When gaseous GaH2(NEt2) (name: (diethylamido)dihydridogallium) is calculated with r2SCAN-D4//ωB97X-D3(BJ) (remark: not checked against measurements; the ion is at best metastable), the adiabatic electron affinity is 0.12 eV and the vertical electron detachment energy of the anion is 0.86 eV.

We ran DFT-r2SCAN on WSi$_2$ [I4/mmm, #139] (C11b phase, (110) equibiaxial tensile strain, relaxed along the plane normal) and found that its E$_{strain}$ at 0.8% biaxial strain is 3.2 meV per atom, its E$_{strain}$ at 2% biaxial strain is 19.3 meV per atom, its E$_{strain}$ at 4% biaxial strain is 71.8 meV per atom, its E$_{strain}$ at 6% biaxial strain is 150.8 meV per atom and its E$_{strain}$ at 8% biaxial strain is 250.2 meV per atom.

When gaseous InCl2(Me-amd)⁻ (doublet, anion of: dichloro(N,N'-dimethylacetamidinato)indium) is calculated with ωB97X-D3(BJ), the largest angle subtended at In by Cl and N is 147 deg and the angle subtended at In by two N atoms is 56 deg.

We ran DD-PBE0 on HSE06 geometries on a tin–vacancy defect pair (Sn$_{Ga}$–V$_{Ga}$) in InGaZnO$_4$ [P2/m, #10] (Ga and Zn ordered in rows, charge -1, spin 1/2, about C1 symmetry, nucleus: Zn with 4 O at 1.91 to 1.98 Å, 2.3 Å from the atom with the most spin) (remark: this charge is never the stable one) and found that its eQV_zz/h (⁶⁷Zn) is -9.98 MHz and its atomic spin population (Voronoi partitioning) is 0.016 electrons.

We ran optB88-vdW//rev-vdW-DF2 on the surface reaction CH₂C(CH)N(a) → CH₂C(C)N(a) + H(a) on the Si termination of hexagonal MoSi₂(101̄1) (remark: not checked against measurements) and found that its reaction energy at infinite separation of the adsorbed species is 0.28 eV.

When RuAl [Pm$\bar{3}$m, #221] (uniaxial tension along [111] superimposed on a constant hydrostatic pressure of 8 GPa, other stress components relaxed, stress and strain relative to the hydrostatic state) is calculated with RPBE (remark: past the first instability in r2SCAN), the tensile Cauchy stress σ at a strain of 30% is 24.4 GPa and the tensile Cauchy stress σ at a strain of 32.5% is 23.9 GPa.

When a full inhibitor layer of pentanenitrile (bound by BuCN → C5H8N* + ½ H2) on Mo(110) (clean surface) (2.6 molecules per nm² in a 1.54 nm² surface cell) is calculated with RPBE//r2SCAN+rVV10 (remark: r2SCAN+rVV10 missed its lab check on layers' densities and losses), the mean reaction energy per molecule is -0.89 eV and the reaction energy of putting back the most weakly held molecule is -0.20 eV.

We ran DFT-r2SCAN on a titanium interstitial (Ti$_{i}$) in Si (charge-state-specific ground-state geometry) and found that its relaxation volume in charge state +2 with the Fermi level at the valence band maximum is 10.5 Å3, its defect relaxation volume in charge state +2 at E$_F$ = E$_{CBM}$ is 4.8 Å3, its sensitivity of the defect formation energy to biaxial tensile strain in the (001) plane, charge state +2, electron chemical potential at the VBM is -80 meV/%, its strain derivative of the defect formation energy for uniaxial stress along [110] (tensile strain positive), charge state +2, E$_F$ at the VBM, minimum over defect orientations is -38 meV/% and its formation energy change per unit tensile strain under [110] uniaxial stress, highest value over orientations, q = +2, E$_F$ at the valence band maximum is -37 meV/%.

We ran PW6B95-D3(BJ)//ωB97X-D3(BJ) on the silylation channel of the gas-phase MoO$_2$I$_2$ + Si$_2$H$_6$ reaction leading to MoO$_2$(SiH$_3$)I + SiH$_3$I (remark: not checked against measurements; a species has a lower, rearranged form) and found that its molar reaction enthalpy Δ$_r$H at T = 298 K is 40.8 kJ/mol.

When the reaction Ti(N(CH3)2)2(NH2)Cl* → Ti(N(CH3)2)2Cl* + NH2* on N/Ti-terminated TiN(100) is calculated with r2SCAN+rVV10//rev-vdW-DF2 (remark: the same calculation in rev-vdW-DF2 missed its lab check), the activation barrier relative to the adsorbed reactant is 1.67 eV.

We ran r2SCAN with HSE06 band edges on phosphorus at the cerium position (P$_{Ce}$) in ceria (CeO$_2$) (best-case growth conditions for incorporation, μ_P = -1.75 eV and μ_Ce = -4.6 eV with the elemental standard states as zero) (remark: not checked against measurements) and found that its E$_f$(q = +1, E$_F$ = E$_{VBM}$) is 0.40 eV and its formation energy ΔE$_f$ with the Fermi level at the center of the bandgap is 2.21 eV.

We ran scalar-relativistic r2SCAN on an isolated system of one neutral ruthenium atom and one neutral gold atom (head-on approach along the lowest potential curve found, at the stated c.m. energy) (remark: not checked against measurements) and found that its closest-approach distance at 1 eV is 1.952 Å, its closest-approach distance at 3 eV is 1.868 Å, its closest-approach distance at 10 eV is 1.691 Å, its closest-approach distance at 30 eV is 1.470 Å, its closest-approach distance at 100 eV is 1.206 Å and its closest-approach distance at 300 eV is 0.972 Å.

When an O atom (bonded to 3 Ga; 3.50 Å from the defect) at interstitial H (charge +1; as a hydroxyl; nearest metals Ga at 2.4 Å, Zn at 2.5 Å, Ga at 2.7 Å, Ga at 2.8 Å and Zn at 2.8 Å) in amorphous Ga-Zn oxide (Ga:Zn = 2:1) is calculated with LAK on r2SCAN geometries (remark: such values missed their lab check; a learned potential made the glass), the ¹⁷O C_Q is 5.07 MHz.

When Si dangling bond back-bonded to two N and one O near the Si$_4$O$_5$N$_2$/Si(001) interface (4.1 Å into the amorphous Si4O5N2 from interface 1, total charge 0, reaction: Si-H + HF → Si-F + H2) is calculated with DFT-r2SCAN (remark: one path at one site in one model; an end point may not be fully relaxed; more than one step, with one saddle converged; the products have a lower arrangement; only H's modes are counted; not checked against measurements), the ZPE correction to the forward barrier (H) is -0.111 eV, the zero-point energy of the transition state minus that of the reactant state, with deuterium is -0.078 eV, the change in reverse barrier height due to zero-point energy, H case is 0.062 eV, the ZPVE correction to the reverse reaction barrier with D is 0.044 eV, the zero-point energy correction to the reaction energy, with hydrogen is -0.172 eV and the ZPE correction to ΔE$_{rxn}$ with D in place of H is -0.122 eV.

When slip by 1/2[1-10] on (111) in BN [F-43m] (in the shuffle set, under 3% tensile strain along the plane's normal, counting the work against that constant stress) is calculated with PBEsol on r2SCAN geometries (remark: not checked against measurements; the crystal is soft or unstable, so it depends on the cell's height), the unstable SFE with both in-plane and out-of-plane relaxation is 5797 mJ/m².

We ran PBE0-D3(BJ)//ωB97X-D3(BJ) on the gas-phase dissociative electron attachment e⁻ + BMe2(NHtBu) → BMe2 + NHtBu⁻ (remark: not checked against measurements) and found that its thermochemical reaction threshold ΔE(0 K) is 4.72 eV.

We ran PBEsol (partly with r2SCAN force constants) + T-matrix and Boltzmann transport on As on Al's site in wurtzite AlN [P63mc] (neutral, averaged over directions) (remark: the same calculation in r2SCAN missed its lab check) and found that its threshold defect concentration (10% decrease in lattice thermal conductivity κ$_{lat}$, 300 K) is 2.2e+18 cm^-3 and its threshold defect concentration (50% decrease in lattice thermal conductivity κ$_{lat}$, 300 K) is 4e+19 cm^-3.

We ran r2SCAN+rVV10 on wurtzite Al0.75Sc0.25N with Ge on 12.5% of the cation sites and compensating vacancies on 4.17% of the cation sites (stress-free, one quasi-random Al28Sc12Ge6N48 cell) and found that its density (ρ) is 3.668 g/cm³, its effective polar phonon frequency perpendicular to the c axis is 595 cm-1 and its effective polar phonon frequency (∥ c) is 433 cm-1.

When the aqueous cleavage of the Si-O bond of Si(C2H5)(OH)2-OSiH3 (a cluster model of a low-k film or a silane's monolayer) by F⁻ (3 further explicit waters, etchant at 1 mol/L, associative path) is calculated with ωB97M-V/SMD//B3LYP-D4 (remark: this method missed its lab check), the gas-phase electronic component of the free-energy barrier at 25 °C is -83.9 kJ/mol, the continuum solvation contribution to the Gibbs energy of activation at 25 °C is 68.6 kJ/mol, the zero-point component ΔE$_{ZPE}$ of the Gibbs activation energy at 25 °C is 17.6 kJ/mol, the thermal contribution to the activation enthalpy (excluding zero-point energy) at 25 °C is -6.7 kJ/mol and the entropy correction (-TΔS) to the Gibbs activation energy at 25 °C is 72.1 kJ/mol.

When Si-O bond breaking by H$_2$F$_3$⁻(aq) in SiO$_2$ modeled as a Si(OSiH$_3$)$_2$(OH)-OSiH$_3$ cluster (3 additional explicit water molecules, 1 M etchant, associative mechanism) is calculated with ωB97M-V/C-PCM//B3LYP-D4 (remark: this method missed its lab check; the change with temperature is unreliable), the log10(k$_{Eyring}$/s⁻¹) per bond at 80 °C with 1 mol/L etchant is 3.2.

When the etch reaction NiCl2(s) + PEt3(g) → NiCl2(PEt3)(g) of NiCl$_2$ bulk phase [R-3m] is calculated with ωB97M-V//r2SCAN+rVV10 (remark: only r2SCAN+rVV10 has a lab check's verdict; a structure isn't fully relaxed; another spin state is close in energy), the overall ΔE per removed atom is 1.17 eV.

When a free-standing (011) slab of polar orthorhombic (Pca21) ZrO$_2$ with 8 cation layers (top and bottom surfaces each with 3 NH replacing oxygen per 38 Å² cell, polar direction c) is calculated with one-shot HSE06 on r2SCAN+rVV10 orbitals and geometries (remark: not checked against measurements; includes the effect of the field from its faces' net charge; it may have no barrier to the lower form; only metastable), the excess energy normalised to surface area, averaged over both sides, taking the crystal and free NH$_3$ and H$_2$O at 0 K as zero is 2.773 J/m² and the energy measured from bulk monoclinic (P21/c) and reservoirs of free NH$_3$ and H$_2$O at 0 K is 880.9 meV per cation.

When the gas-phase EI fragmentation pathway LuI$_2$ + e⁻ → LuI + I⁺ + 2e⁻ is calculated with B2GP-PLYP-D3(BJ)//ωB97X-D3(BJ) (remark: not checked against measurements; includes a large, rough spin-orbit shift), the thermochemical reaction threshold ΔE(0 K) is 13.27 eV.

We ran r2SCAN+rVV10 on rev-vdW-DF2 geometries on an ordered monolayer of the thiol C6H6S (R-SH → RS* + H*, R = phenyl, H* on a surface anion) on clean Cu$_2$O(111) (packing density 4.84 molecules/nm², 3 per supercell) (remark: this kind of calculation missed its lab check; such changes were mostly too negative; a non-stoichiometric surface may be more stable; the molecules pull a cation off the surface, and may etch it) and found that its work function shift relative to the uncoated surface, from the vacuum potential step in the absence of band bending is -1.48 eV.